First-principles data

| crystal | space group | functional | result |
|---|---|---|---|
| rhombohedral Cs$_{2}$AgPu$_{3}$O$_{12}$ | R$\bar{3}$m, no. 166 | r2SCAN shifted to the HSE06 gap | calculated absorption onset energy minus bandgap 0.06 eV; photon energy hν at the 10 per micron onset of direct absorption 2.71 eV; direct absorption coefficient at 589 nm 2.0 per μm; ideal PCE at 0.5 μm absorber thickness (direct transitions only) 20.8 % |
| tetragonal La$_{2}$Rh$_{3}$CuAl$_{4}$ | P$\bar{4}$m2, no. 115 | r²SCAN | 3d orbital population per Cu atom (occupied states) 9.7; barycentre of the filled part of the Cu 3d band referenced to the Fermi energy -3.54 eV; 3p orbital population per Al atom (occupied states) 2.0; barycentre of the filled part of the Al 3p band referenced to the Fermi energy -2.90 eV |
| monoclinic GaUI$_{4}$ | C2/m, no. 12 | r2SCAN+rVV10 | in-plane m$_{h}$* 4.8 m₀; valence-band density-of-states effective mass 7.2 m₀; effective valence band density of states (300 K) 4.8e+20 cm⁻³; energy separation to the next valence band of the same spin 0.00 eV; E$_{VBM}$ − E$_{VBM}$(opposite spin) 0.91 eV |
| orthorhombic MnFeRu$_{2}$ | Imm2, no. 44 | r²SCAN | orbital-resolved DOS at E$_{F}$ for Mn 3d (eV⁻¹ per Mn atom) 0.43; orbital-resolved DOS at E$_{F}$ for Fe 3d (eV⁻¹ per Fe atom) 0.61; orbital-resolved DOS at E$_{F}$ for Ru 4d (eV⁻¹ per Ru atom) 0.91 |
| triclinic Rb$_{4}$Nb$_{2}$Si$_{8}$O$_{23}$ | P$\bar{1}$, no. 2 | r²SCAN | effective mass of holes in a direction inclined at 5° to [011] 8.0 m₀; effective mass of holes in a direction inclined at 23° to [11$\bar{1}$] 27 m₀ |
| LaHfSbO6 | P312 | r2SCAN shifted to the HSE06 gap | photon energy hν at the 1 per micron onset of direct absorption 5.56 eV; calculated absorption onset energy minus bandgap 0.36 eV; photon energy hν at the 10 per micron onset of direct absorption 6.09 eV; direct absorption coefficient at 589 nm 0.00 per μm; ideal PCE at 0.5 μm absorber thickness (direct transitions only) 0.0 % |
| orthorhombic BaPtGa$_{4}$ | Pmma, no. 51 | r²SCAN | σ$_{abs}$/V for a small spherical nanoparticle in water at λ = 400–700 nm 13 μm²/μm³; σ$_{abs}$/V for a small spherical nanoparticle in water at λ = 700–1350 nm 5.0 μm²/μm³ |
| MnRhBi3 | Cmmm | r2SCAN+rVV10 | EFG tensor eigenvalue V$_{zz}$ for Rh 4.97 ×10²¹ V/m²; asymmetry parameter η of the Rh EFG tensor 0.72 |
| orthorhombic SnBi$_{3}$Sb$_{4}$ | Amm2, no. 38 | r2SCAN+rVV10 | unscreened Drude plasma energy 4.92 eV; unscreened plasma energy (minimum over polarisation directions) 2.34 eV; position of the lowest plasmon resonance 5.07 eV; Q$_{LSP}$ (−ε′/ε″) at 633 nm 0.54; percentage of solar radiation absorbed by an opaque slab 24 %; visible light transmittance of a 10 nm film 10 % |
| monoclinic BaGaSb$_{3}$ | Cc, no. 9 | HSE | calculated minimum vertical gap between the valence and conduction bands 1.21 eV; calculated E$_{g}$ (with SOC) 1.01 eV; calculated min. direct gap (incl. SOC) 1.01 eV |
| triclinic FrHPO$_{3}$F | P$\bar{1}$, no. 2 | r²SCAN | electron DOS mass m$_{de}$ 0.44 m₀; N$_{C}$ (300 K) 7.4e+18 cm⁻³; energy offset of the second conduction band from the first 2.40 eV; hole eff. mass 7.6 m₀; valence-band density-of-states effective mass 7.9 m₀; effective valence band density of states (300 K) 5.6e+20 cm⁻³ |
| rhombohedral K$_{2}$PbTeO$_{6}$ | R3, no. 146 | r²SCAN | calculated minimum vertical gap between the valence and conduction bands 2.26 eV; calculated E$_{g}$ (with SOC) 2.17 eV |